DFT results

1. B$_{7}$MnSc$_{3}$ (#63): r²SCAN maximum local spin magnetic moment μ$_{spin}$ within a sphere 1.35 μ_B
2. CuGdSi (#194): r²SCAN DOS at the Fermi level 0.46 per eV per atom